Simulation summary

Compound	System	Functional	Remark	Result
Al substituting for Hf in an orthorhombic Hf<sub>0.5</sub>Zr<sub>0.5</sub>O<sub>2</sub> capacitor with W(001) electrodes	site with 6 O ligands inside the orthorhombic Hf<sub>0.5</sub>Zr<sub>0.5</sub>O<sub>2</sub> layer, 3.1 Å away from the electrode's last atomic plane at interface 1, areal concentration 7.5×10¹³ per cm²	HSE06 hybrid DFT	one site in one model	defect-to-electrode electron transfer (Bader charge analysis) -0.37; q<sub>B</sub>(Al), the net Bader charge 2.57 e
Y substituting for Al in a stack of amorphous Al<sub>2</sub>O<sub>3</sub> sandwiched between Mo(110) electrodes, with 6.2 nm⁻² of excess O	interface 1, 2.4 Å from the electrode's outermost plane, site with 5 O neighbours, 8.9×10¹³ per cm²	LAK	one site in one model	defect-to-electrode electron transfer (Bader charge analysis) 0.06; q<sub>B</sub>(Y), the net Bader charge 2.15 e
an O vacancy in a stack of monoclinic HfO2(001) between TaN(001) electrodes	6.2 Å from the electrode's outer plane at interface 2, in the monoclinic HfO2, at a site bonded to 3 Hf, 7.5×10¹³ per cm²	HSE06 hybrid DFT	one site in one model; unstable Bader basins	defect-to-electrode electron transfer (Bader charge analysis) -0.01
C on O's site in a stack of monoclinic HfO2(010) between Pt(111) electrodes	1.3 Å from the electrode's outer plane at interface 1, at a site bonded to 2 Hf + 1 Pt, 9.4×10¹³ per cm²	LAK	one site in one model; the defect moves or rebonds away from this site; run without spin	defect-to-electrode electron transfer (Bader charge analysis) 0.26; q<sub>B</sub>(C), the net Bader charge -0.75 e
interstitial F in a stack of monoclinic ZrO<sub>2</sub>(010) between TiN(001) electrodes with 5.5 extra O per nm²	2.1 Å from the outermost electrode layer at interface 1, areal density 9.2×10¹³ cm⁻²	r2SCAN meta-GGA	one site in one model	defect-to-electrode electron transfer (Bader charge analysis) -0.66; closest-neighbor bond length of the F atom, to Ti 2.05 Å; q<sub>B</sub>(F), the net Bader charge -0.78 e
F on O's site in a stack of monoclinic HfO2(010) between TiN(001) electrodes	4.4 Å from the electrode's outer plane at interface 1, in the monoclinic HfO2, at a site bonded to 3 Hf, 9.4×10¹³ per cm²	r2SCAN meta-GGA	one site in one model; includes another atom's leaving its site	defect-to-electrode electron transfer (Bader charge analysis) 0.52; q<sub>B</sub>(F), the net Bader charge -0.81 e; closest-neighbor bond length of the F atom, to Hf 2.18 Å
oxygen vacancy in a Ti<sub>3</sub>AlC(001)/a-HfO<sub>2</sub>/Ti<sub>3</sub>AlC(001) electrode stack	distance to the outermost electrode plane 6.1 Å, interface 1, in am-HfO<sub>2</sub>, coordination 3 Hf, sheet density 7.2×10¹³ cm⁻²	r2SCAN meta-GGA	one site in one model	defect-to-electrode electron transfer (Bader charge analysis) 0.05; shortest Hf–Hf interatomic distance across the vacancy 3.10 Å
interstitial H in a stack of amorphous Al<sub>2</sub>O<sub>3</sub> between TiN(001) electrodes with 5.2 extra O per nm²	2.5 Å from the outermost electrode layer at interface 1, areal density 8.6×10¹³ cm⁻²	DFT (PBEsol)	one site in one model	defect-to-electrode electron transfer (Bader charge analysis) 0.31; q<sub>B</sub>(H), the net Bader charge 0.61 e